Calculated properties

According to DFT-r2SCAN, Al2Ga3N3P2 (space group #160) has a ΔEf of -0.53 eV per atom.
At the rSCAN level, Sn2SiGeO8 (space group #5) (remark: doubtful: it includes the strain energy of another functional's geometry) shows a ΔEf of -1.90 eV per atom.
At the DFT-PBEsol level, PtPdBa2S12 (space group #2) shows a ΔEf of -0.60 eV per atom.
According to optPBE-vdW, BiPd8Pt2 (space group #12) (remark: doubtful: it includes the strain energy of another functional's geometry) has a ΔEf of -0.09 eV per atom.
According to SCAN, Zr2Sc2Se5S (space group #6) (remark: doubtful: it includes the strain energy of another functional's geometry) has a ΔEf of -1.73 eV per atom.
According to DFT-PBEsol, Cs4TlCl5 (space group I4) has a ΔEf of -1.81 eV per atom.
At the MACE-MPA-0 (machine-learned potential) level, Ni3Zr2Hf2As8 (space group #115) shows a ΔEf of -0.72 eV per atom.
According to r2SCAN+rVV10, W4Se3Te5 (space group Cm) has a ΔEf of -0.26 eV per atom.
At the optPBE-vdW level, Au2AgNi9C3 (space group #164) shows a ΔEf of 0.09 eV per atom.
At the PET-OMat-S (machine-learned potential) level, Zn3Al3AsP2S3 (space group Cm) shows a ΔEf of -0.70 eV per atom.
According to DFT-HSE06, AuAlS2 (space group P42/m) has a ΔEf of -0.81 eV per atom.
At the DFT-PBEsol level, Ni3PtAg5 (space group Imm2) shows a ΔEf of 0.14 eV per atom.
According to DFT-r2SCAN, SnCuAg2Se4 (space group #82) has a ΔEf of -0.27 eV per atom.
According to DFT-PBEsol, Au2Y2SiGe (space group #8) has a ΔEf of -0.90 eV per atom.
According to DFT-PBEsol, Ga3InPt2 (space group #224) has a ΔEf of -0.53 eV per atom.
According to SOGGA11, Nb3Sr4SbO14 (space group #8) (remark: doubtful: it includes the strain energy of another functional's geometry) has a ΔEf of -2.36 eV per atom.
At the SevenNet-l3i5 (machine-learned potential) level, MoTa2 (space group #129) shows a ΔEf of -0.08 eV per atom.
According to OFR2, Ge3Se5O (space group #1) has a ΔEf of -0.37 eV per atom.
According to DFT (LDA), Pd4Os2Ru (space group #12) (remark: doubtful: it includes the strain energy of another functional's geometry) has a ΔEf of 0.16 eV per atom.
At the optPBE-vdW level, Tl2PdF6 (space group #225) (remark: doubtful: it includes the strain energy of another functional's geometry) shows a ΔEf of -1.76 eV per atom.
According to vdW-DF2, CdPb2SeTe2 (space group #44) (remark: doubtful: it includes the strain energy of another functional's geometry) has a ΔEf of -0.37 eV per atom.
At the SevenNet-0 (machine-learned potential) level, Fe8N (space group #139) (remark: doubtful: it relaxed to a cell whose proportions differ from the given one's by over 8%) shows a ΔEf of -0.05 eV per atom. Experiment gives Fe8N (phase not stated) a formation enthalpy of -11.286 kJ/mol, or -0.012997 eV/atom (298 K).
At the r2SCAN+SOC level, InPd4Pt2 (space group #12) (remark: doubtful: it includes the strain energy of another functional's geometry) shows a ΔEf of -0.30 eV per atom.
At the rVV10 level, HfSSe (space group Cm) shows a ΔEf of -1.48 eV per atom.